First-principles data

Formula	Space group	Method	Result
KScGe₂Cl₈	P1̄, #2	r2SCAN+rVV10	mean Bader charge (K) 0.87 e; mean Bader charge (Sc) 2.01 e; mean Bader charge (Ge) 1.19 e; mean Bader charge (Cl) -0.66 e
Ba₂ScSnO₆	Fm3̄m, #225	DFT (r2SCAN)	mean Bader charge (Ba) 1.59 e; mean Bader charge (Sc) 2.10 e; mean Bader charge (Sn) 2.55 e; mean Bader charge (O) -1.30 e
Zn₅Ga₁₂Al₂	C2/m, #12	DFT (r2SCAN)	mean Bader charge (Zn) -0.10 e; mean Bader charge (Ga) -0.12 e; mean Bader charge (Al) 0.96 e
La₆Zn₂N	P2₁/c, #14	DFT (r2SCAN)	mean Bader charge (La) 0.89 e; mean Bader charge (Zn) -1.64 e; mean Bader charge (N) -1.81 e
Sc₂GaSi₂	P4/mbm, #127	DFT (r2SCAN)	mean Bader charge (Sc) 1.47 e; mean Bader charge (Ga) -0.37 e; mean Bader charge (Si) -1.28 e
Zr₂VGe₂	P4/mbm, #127	DFT (r2SCAN)	mean Bader charge (Zr) 1.35 e; mean Bader charge (V) 0.47 e; mean Bader charge (Ge) -1.58 e
NaAgBiCl₆	C2/c, #15	r2SCAN+rVV10	mean Bader charge (Na) 0.89 e; mean Bader charge (Ag) 0.87 e; mean Bader charge (Bi) 1.77 e; mean Bader charge (Cl) -0.59 e
Na₃CeSc₃Se₈	R3̄m, #166	r2SCAN+rVV10	mean Bader charge (Na) 0.86 e; mean Bader charge (Ce) 1.82 e; mean Bader charge (Sc) 1.82 e; mean Bader charge (Se) -1.23 e
Y₂TiIr₃Si₄	P4̄m2, #115	DFT (r2SCAN)	mean Bader charge (Y) 1.79 e; mean Bader charge (Ti) 1.32 e; mean Bader charge (Ir) -2.30 e; mean Bader charge (Si) 0.50 e
FeNi₁₄Si	P4/mmm, #123	DFT (r2SCAN)	mean Bader charge (Fe) 0.53 e; mean Bader charge (Ni) -0.07 e; mean Bader charge (Si) 0.40 e
SmPdSb	P6₃/mmc, #194	DFT (r2SCAN)	mean Bader charge (Sm) 1.65 e; mean Bader charge (Pd) -0.88 e; mean Bader charge (Sb) -0.77 e
Zr₃MnB₇	Cmcm, #63	DFT (r2SCAN)	mean Bader charge (Zr) 1.63 e; mean Bader charge (Mn) 0.64 e; mean Bader charge (B) -0.79 e
Pd₃Se₄	R3̄m, #166	r2SCAN+rVV10	mean Bader charge (Pd) 0.15 e; mean Bader charge (Se) -0.12 e
VAl14	P42/mnm	DFT (r2SCAN)	mean Bader charge (V) -0.06 e; mean Bader charge (Al) 0.00 e
AlCrTaO₆	P4₂nm, #102	r2SCAN+U	mean Bader charge (Al) 2.60 e; mean Bader charge (Cr) 2.12 e; mean Bader charge (Ta) 3.07 e; mean Bader charge (O) -1.30 e
Y₂ZnRhO₆	P2₁/c, #14	DFT (r2SCAN)	mean Bader charge (Y) 2.25 e; mean Bader charge (Zn) 1.37 e; mean Bader charge (Rh) 1.55 e; mean Bader charge (O) -1.24 e